Calculated properties

* Nd1 P1 Pd1 [P6_3/mmc]: DFT (r2SCAN) compression modulus 117 GPa
* Ga3 Pt1 Sc2 [P3m1]: DFT (r2SCAN) compression modulus 98 GPa
* O12 Sc6 Te1 [R-3]: DFT (r2SCAN) compression modulus 178 GPa
* Al3 Ca2 Cu2 [C2/m]: DFT (r2SCAN) compression modulus 64 GPa
* Ba2In2SnBi4 [C2/m]: r2SCAN+rVV10 compression modulus 31 GPa
* P3 Pr1 Si1 [Pna2_1]: DFT (r2SCAN) compression modulus 67 GPa
* F2 Na1 O2 V1 [P2_1]: DFT (r2SCAN) compression modulus 50 GPa
* Pr2Mo2C3 [P21/c]: DFT (r2SCAN) compression modulus 152 GPa